Simulation summary

| Crystal | Space group | Case | measured | Theory | Remark | Result |
|---|---|---|---|---|---|---|
| (101̄2) Fe₃MnTi₂ surface | P6₃/mmc, No. 194 | - | - | r²SCAN | - | work function 3.79 eV |
| Ti2VO4 | C2/c | - | - | r²SCAN+U | - | density 4.44 g/cm³; energy above competing phases 54 meV/atom |
| TaAu4 | I4/mmm | - | - | r²SCAN | - | volume 17.5 Å³/atom |
| InScO₃ | R3̄, No. 148 | - | - | the RPA on the volume (on r²SCAN's orbitals) | - | volume by the RPA 12.20 Å³ per atom |
| alpha-Si3N4 | P31c | - | cohesive energy = 3993.2 kJ/mol, or 5.9124 eV per atom (α) | diffusion Monte Carlo on cohesion (with LDA's fixed nodes) | - | cohesive energy by diffusion Monte Carlo 6.098 eV per atom |
| GeI2Br2 | C2/c | (20-1) surface | - | r²SCAN+rVV10 | - | surface energy 0.12 J/m2 |
| Cu₂Ra₂O₅ | Pna2₁, No. 33 | - | - | r²SCAN+U+rVV10 | - | formation energy -1.65 eV/atom |
| Li2HfWO6 | R3 | - | - | r²SCAN | - | volume 10.6 Å³/atom |
| alpha-lithium aluminum oxide | - | gap: G0W0, wavelength: 150, thickness: 500 | LiAlO2 (phase not stated): refractive index = 1.6038 (at 589 nm, least principal value) | an independent-particle absorption spectrum (r²SCAN, shifted to G0W0's gap) | - | computed height of the onset of absorption above the band gap 0.11 eV; refractive index at 150 nm 1.80; birefringence at 150 nm 0.026 |
| (001) Ge₅Si₁₁ surface | P1, No. 1 | - | - | r²SCAN | may be polar | surface energy 1.43 J/m2 |
| CaPbTe2 | P4/nmm | - | - | r²SCAN+rVV10 | - | magnetic moment 0.00 μB/atom |
| Sr4SbAsO | I4mm | - | - | r²SCAN+rVV10 | - | bulk modulus 47 GPa |
| BaTe₂O₆ | Cmcm, No. 63 | - | - | r²SCAN | - | formation energy -1.68 eV/atom |
| AlFeKH₆ | P312, No. 149 | - | - | r²SCAN | - | formation energy -0.23 eV/atom |
| Cu11O2(AsO4)6 | P-1 | - | - | r²SCAN+U | - | bulk modulus 87 GPa |
| Cs4SiS4 | P42/nmc | - | - | r²SCAN | - | magnetic moment 0.00 μB/atom |
| BaMg2(PO4)2 | P-3 | - | - | r²SCAN | - | bulk modulus 74 GPa |
| Zn₄TeSe₃ | I4̄2m, No. 121 | - | - | r²SCAN | - | formation energy -0.77 eV/atom |
| (210) GaFeMn surface | Pnma, No. 62 | - | - | r²SCAN | - | work function 4.52 eV |
| GaZn₃ | Pm3̄m, No. 221 | - | - | r²SCAN | - | density 7.33 g/cm³; energy above competing phases 66 meV/atom; cohesive energy 1.75 eV/atom; states at Fermi level 0.28 per eV per atom |
| α-strontium cyanamide | - | - | - | r²SCAN | - | magnetic moment 0.00 μB/atom |
| Ga₅Ta₆ | P6₃/mmc, No. 194 | - | - | r²SCAN | - | tensile strain at the peak stress 20 %; ideal tensile strength along c 22.7 GPa |
| CaIr3Si2 | Imma | - | - | derived from r²SCAN and from the RPA on formation and cohesion (on r²SCAN's orbitals) | - | disagreement between the RPA's formation energy and the functional's 0.12 eV per atom |
| GaInCu₂S₄ | I4̄2m, No. 121 | - | - | r²SCAN+rVV10 | - | magnetic moment 0.00 μB/atom |